octafluorocyclobutane adsorbed on fluorinated anatase TiO2(101), with 5.2 terminal F and 5.2 bridging F per nm², coverage 0.86 per nm², intact by r2SCAN+rVV10 => surface deformation energy 0.02 eV, energy cost of distorting the adsorbate from its free geometry to its adsorbed geometry 0.00 eV, interaction term of the adsorption energy, with adsorbate and surface in their deformed geometries -0.41 eV, ΔEc,nl on adsorption (nonlocal dispersion term) -0.30 eV
o-HfO2 (Pca21, #29), aluminum–fluorine complex (AlHf–FO), charge -1, spin 1/2, on the O site with 3 Hf at a mean 2.10 Å, about C1 symmetry, nucleus: Hf with 7 O at 2.06 to 2.27 Å, 3.46 Å from the atom with the most spin by DD-PBE0 on HSE06 geometries (remark: hardly checked against measurements for such a metal; this charge is never the stable one; the electron may be partly the host's own; the orbital term is left out, and may be large; the isotropic part lacks core polarization) => isotropic hyperfine coupling constant of ¹⁷⁷Hf -9.05 MHz, ¹⁷⁷Hf dipolar HFC A_dip (A∥ = A_iso + 2A_dip) 1.87 MHz
acetic acid adsorbed on bare rutile GeO2(110), coverage 0.93 per nm², intact by ωB97M-V//r2SCAN+rVV10 (remark: depends on the slab's thickness; at best metastable, as a reacted form is lower in r2SCAN+rVV10) => energy of adsorption, negative when adsorption is favorable -1.64 eV
entrance-channel complex of the gas-phase GaF3 + H2O2 → Ga(OOH)F2 + HF protolysis, singlet by PW6B95-D3(BJ)//ωB97X-D3(BJ) (remark: not checked against measurements) => H − H(separated reactants) at 298 K -95.9 kJ/mol
cubic Cu (Fm-3m, #225), pair of substitutional vanadium (replacing copper) and interstitial oxygen atoms, 108-site supercell, 1.80 Å apart, sharing 4 host neighbours, O beside 5 Cu by DFT-r2SCAN => atomic magnetic moment of vanadium 1.66 μ_B, atomic magnetic moment of oxygen 0.05 μ_B
heavily arsenic-doped ZnTe (F-43m, 1.1×10²¹ dopant atoms/cm³ on 6.25% of the tellurium sites), periodic array of neutral dopants, at the undoped r2SCAN+rVV10 lattice, no spin-orbit coupling by LAK on r2SCAN geometries (remark: the same calculation in HSE06 missed its lab check) => optical band gap widening 0.334 eV, hole optical effective mass 0.552 m₀, plasma energy Ep without background dielectric screening 1.67 eV
α-cristobalite SiO2(101) with 4.9 single silanols per nm², band of the bend of OH bonded to Si (the lower in wavenumber of 2 such; one mode per cell) at the reacting site after the step Ge-O-H* + Hf(NMe2)4 → Ge-O-Hf(NMe2)3* + HNMe2 (earlier: GeCl4 binds at O-H and loses Cl as HCl, then H2O replaces the grafted group's Cl with OH, releasing HCl (three times)), 1.6 nm² cell by r2SCAN+rVV10 (remark: such values missed their lab check in r2SCAN+rVV10; the product may have lower forms) => harmonic wavenumber 1034 cm⁻¹, harmonic wavenumber with deuterium substituted for hydrogen 791 cm⁻¹
m-ZrO2, lanthanum–yttrium complex (LaZr–YZr), charge -1, spin 1/2, about C1 symmetry, nucleus: Zr with 7 O at 2.02 to 2.37 Å, 2.08 Å from the atom with the most spin by PBEsol on HSE06 geometries (remark: this charge is never the stable one) => CQ(⁹¹Zr) -45.4 MHz, N↑ − N↓ in the atom's Voronoi cell -0.011 electrons
orthorhombic HfSi2 (Cmcm, #63), nitrogen–vacancy complex (N_i–v_Si), vacancy on the 4c Si site whose nearest neighbor is Si at 2.58 Å, in a hole beside the vacant site by LAK + defect scattering theory (remark: not checked against measurements) => Tr(Δρ0)/(3c) (c → 0) 75.8 μΩ cm per at.%
protonolysis reaction SiI3OCH3(g) + HI(g) → SiI4(g) + CH3OH(g) by ωB97X-D3(BJ) => ΔrS(298 K, 1 bar) -3.6 J/(mol K), ZPE correction to ΔH_rxn 10.2 kJ/mol
restructured form of adsorbate-free β-Si3N4(0001) with 1.3 nm⁻² substitution sites, each 2 N → 3 O, reaction 2 N(surface) + 3 H2O(g) → 3 O(surface) + 2 NH3(g), 1.50 nm² cell by HSE06//r2SCAN+rVV10 (remark: not checked against measurements; a rebuilt layer, which a real surface needn't reach; its edge-sharing tetrahedra may be unusually reactive) => mean ΔE_rxn from zero up to this coverage -5.83 eV, incremental reaction energy, averaged from 0.7 per nm² up to this coverage -6.78 eV
bare Ru(0001) surface, band of the Pt-C stretch of CH3 bonded to Pt (mixed with the skeletal bend at C bonded to three C and Pt; skeletal bend at CH bonded to two C, Pt and Ru; one mode per cell) at the reacting site after the step Pt(MeCp)Me3 → C9H15Pt* + H* (Pt(MeCp)Me3 dissociates at a C-H bond of the ring's methyl), 1.0 nm² cell by r2SCAN+rVV10 (remark: such values missed their lab check in r2SCAN+rVV10; the product may have lower forms) => harmonic wavenumber 585 cm⁻¹, harmonic wavenumber with deuterium substituted for hydrogen 549 cm⁻¹